Computed values

Zr2IrAuSn2 (R3m), (11-20) surface, 6.8 Å film by DFT-PBEsol -> vacuum work function 4.3 eV